DFT results

the gas-phase dissociation Ta(NtBu)(NH2)2⁺ → Ta(NtBu)(NH2)⁺ + NH2 | ωB97M-V//ωB97X-D3(BJ) (remark: not checked against measurements) | dissociation energy at 0 K: 4.59 eV
amorphous InGaZnO4 quenched at 270 K/ps, Ga atom (neighbours O at 1.83, 1.87, 1.89 and 1.90 Å; nearest metal Zn at 2.94 Å; 4.63 Å from the defect) at an O vacancy (charge +1; the missing O was bonded to 1 In, 1 Ga and 2 Zn; nearest metals Ga at 1.8 Å, In at 2.1 Å, Zn at 2.3 Å, Zn at 2.5 Å and In at 3.6 Å) | r²SCAN (remark: not checked against measurements; a learned potential made the glass; this method's Ga and In couplings were 30 to 70% too small in two measured radicals; the isotropic part lacks core polarization; this form is never the stable one in HSE06) | isotropic ⁶⁹Ga hyperfine coupling: 66.7 MHz | principal ⁶⁹Ga hyperfine value (smallest in size): 63.1 MHz | principal ⁶⁹Ga hyperfine value (middle in size): 63.4 MHz | principal ⁶⁹Ga hyperfine value (largest in size): 73.7 MHz
hydroxylated α-Al2O3(0001) slab with 15.3 bridging OH per nm² of surface, ordered monolayer of the silanetriol C2H8O3Si (O-H* + R-Si(OH)3 → O-Si(OH)2R* + H2O, R = ethyl), packing density 3.41 molecules/nm², 2 per supercell | optB88-vdW on rev-vdW-DF2 geometries (remark: this kind of calculation missed its lab check; such changes were mostly too negative; the silanes aren't cross-linked) | change in work function on coating (the step in the vacuum level, with no band bending): 1.43 eV
gas-phase reaction AlBr → Al + Br | a collision-limit estimate on r²SCAN-D4//PBE0-D3(BJ) (remark: not checked against measurements) | log10 of an upper bound on the high-pressure rate constant in s⁻¹ (200 °C): -33.0 | log10 of an upper bound on the high-pressure rate constant in s⁻¹ (300 °C): -24.6 | log10 of an upper bound on the high-pressure rate constant in s⁻¹ (400 °C): -18.7
GaN, Co atom occupying a Ga lattice site (Co_Ga), minimum-energy configuration at every charge state | DD-r²SCAN (remark: not checked against measurements) | lowest principal value of the elastic dipole (positive if it expands the crystal) (charge -1, Fermi level at the valence band top): 1.9 eV | middle principal value of the elastic dipole (positive if it expands the crystal) (charge -1, Fermi level at the valence band top): 1.9 eV | highest principal value of the elastic dipole (positive if it expands the crystal) (charge -1, Fermi level at the valence band top): 4.5 eV
In0.5Ga0.5As(110) (clean surface), etch step HCl(g) → Cl (on 1 Ga) + H (on 1 As) (HCl splitting its H-Cl bond, starting over Ga and As), 1.46 nm² slab model | r²SCAN+rVV10 (remark: the alloy is an ordered stand-in; charges from the smooth valence density) | total Bader charge of the atoms that came from the gas (with the products adsorbed): -0.80 e
amorphous In-Ga-Zn-O (In:Ga:Zn = 1:1:2), Zn atom (neighbours O at 1.94, 1.98, 2.17 and 2.26 Å; nearest metal Ga at 2.72 Å; 2.15 Å from the defect) at an O vacancy (charge +1; the missing O was bonded to 1 In, 1 Ga and 2 Zn; nearest metals Zn at 2.2 Å, Ga at 2.3 Å, In at 2.5 Å, Zn at 2.7 Å and Zn at 2.9 Å) | r²SCAN (remark: a learned potential made the glass; this form is never the stable one in HSE06) | net s spin on the atom (in its PAW sphere): 0.024 electrons | net p spin on the atom (in its PAW sphere): 0.026 electrons | net d spin on the atom (in its PAW sphere): 0.024 electrons
gas-phase encounter complex of MoCl5 and Si(OH)(OSiH3)3 leading to Mo(OH)Cl4 and SiCl(OSiH3)3, doublet; second reactant: a molecular model of a lone silanol; surface modeled: silica | PBE0-D3(BJ)//ωB97X-D3(BJ) (remark: not checked against measurements) | enthalpy at 298 K relative to the separated reactants: -70.4 kJ/mol